Computed values

F migration toward the Si-terminated (011) face of PtSi from below, axis convention b < a < c, the least-bound F of an adlayer with θ(F) = 5.1 nm⁻² (4 per cell), other F atoms remaining on the surface, hop from the preferred site 2.37–4.73 Å deep to the preferred site 0–2.37 Å deep; rev-vdW-DF2 + harmonic transition-state theory (remark: not checked against measurements); log₁₀ rate constant (s⁻¹) at 200 °C: -0.4; log₁₀ rate constant (s⁻¹) at 300 °C: 1.9; log₁₀ rate constant (s⁻¹) at 400 °C: 3.5
inward diffusion of O at the Mo/Si-terminated tetragonal MoSi2(110) surface, the most weakly bound atom of an adsorbed layer of 9.3 O atoms/nm² (5 per cell), with the others left on the surface, from its most stable site on the surface to that up to 2.15 Å deep; BEEF-vdW + harmonic transition-state theory on rescaled rev-vdW-DF2 geometries and vibrations (remark: not checked against measurements; a whole plane shifted sideways, so it may depend on the slab's size; the highest saddle may be that of a move along the surface; the saddle leads to a state with a displaced host atom; the saddle leads to a state with another adatom moved); log₁₀ rate constant (s⁻¹) at 200 °C: 3.9; log₁₀ rate constant (s⁻¹) at 300 °C: 5.5; log₁₀ rate constant (s⁻¹) at 400 °C: 6.7
sulfur in-diffusion at the stepped Rh(211) surface, 1.4 S atoms per nm², from the lowest-energy adsorption site to the lowest-energy subsurface site at depth ≤ 2.15 Å; RPBE + harmonic transition-state theory on rescaled rev-vdW-DF2 geometries and vibrations (remark: not checked against measurements; rough, as the saddle is mainly a motion of other atoms; the saddle leads to a state with a displaced host atom); log₁₀ rate constant (s⁻¹) at 200 °C: -15.7; log₁₀ rate constant (s⁻¹) at 300 °C: -10.8; log₁₀ rate constant (s⁻¹) at 400 °C: -7.3
hydrogenated amorphous SiCN with 21 atomic percent hydrogen (simulated as Si₄₆N₃₂C₂₆H₂₈), reaction Si-N + H2 → Si-H + H-N of one molecule with one Si-N bond, for one typical Si–N bond of length 1.74 Å, Si bound to 2 N and 2 C, departing N bound to 3 Si, Si–N–Si angles of 90° and 129° to this bond; transition-state theory on r²SCAN+rVV10 (remark: not checked against measurements; the glass is a bond-switching model; other bonds change too; this glass's gap and easiest reactions may be those of defects; the highest of 2 saddles; the attacked bond doesn't fully break; no tunnelling or back reaction); log10 rate coefficient (s⁻¹, molecule already at the bond, 400 °C): 6.2; decadic logarithm of the rate in s⁻¹, normalised per bond, with the dissolved molecules in equilibrium with 1 bar of gas at 400 °C: -12.7; log10 rate coefficient (s⁻¹, molecule already at the bond, 900 °C): 8.8; decadic logarithm of the rate in s⁻¹, normalised per bond, with the dissolved molecules in equilibrium with 1 bar of gas at 900 °C: -4.6
P migration at Ru(101̄0) (toward the bulk), 1.4 phosphorus atoms per square nanometre, from its most stable site on the surface to its most stable site 2.15 to 4.3 Å down; r²SCAN+rVV10 + harmonic transition-state theory on rescaled rev-vdW-DF2 geometries and vibrations (remark: not checked against measurements; the saddle leads to a state with a displaced host atom); log₁₀ rate constant (s⁻¹) at 200 °C: -49.3; log₁₀ rate constant (s⁻¹) at 300 °C: -38.5; log₁₀ rate constant (s⁻¹) at 400 °C: -30.9